First-principles data

r2SCAN+rVV10 run on Si(100)-(2×1) slab fully H-capped at the dimers, one H per dimer atom, etch step H2O2(g) → H2O (near the surface, with no covalent bond to it) + O (on the site's own Si and its neighbour Si), with the surface's Si-Si (the named bond) parted (the first reaction of H2O2 near the Si-Si dimer bond of (*Ge)(*Si)(*SiH)SiH; Ge in place of one of the site's Si neighbours), 1.18 nm² surface cell finished: O-O distance at the transition state (a bond that the reaction breaks) = 1.72 Å, lower bound on the transition state's imaginary frequency = 389 cm-1